fourth transition state in the aqueous oxidation of the In-N bond of In(OH)2(H2O)-NH2 (a cluster model of InN) by Br2, 3 further explicit waters, etchant at 1 mol/L, multistep oxidation; at this point: In-N breaks | B3LYP-D4/C-PCM | absolute value of the imaginary frequency 104 cm^-1
transition state of the gas-phase protolysis TaH3Cp2 + HCl → TaH2Cp2Cl + H2, singlet path | ωB97X-D3(BJ) | absolute value of the imaginary frequency 506 cm^-1 | Ta–H distance for the extra bond between the two reactants 2.55 Å | Ta-H Mayer bond order (extra bond between the reactants) 0.14 | sum of Hirshfeld atomic charges Σq over the fragment from reactant 1 0.49 e
WH3Cl3 + H2 → WH4Cl2 + HCl TS (protolysis, gas phase), singlet path | ωB97X-D3(BJ) | absolute value of the imaginary frequency 604 cm^-1 | W–H distance for the extra bond between the two reactants 2.00 Å | W-H Mayer bond order (extra bond between the reactants) 0.19 | sum of Hirshfeld atomic charges Σq over the fragment from reactant 1 -0.09 e
the transition state of the gas-phase addition WOCl4 + HF → W(OH)Cl4F, singlet path | ωB97X-D3(BJ) | absolute value of the imaginary frequency 1178 cm^-1 | sum of Hirshfeld atomic charges Σq over the fragment from reactant 1 0.03 e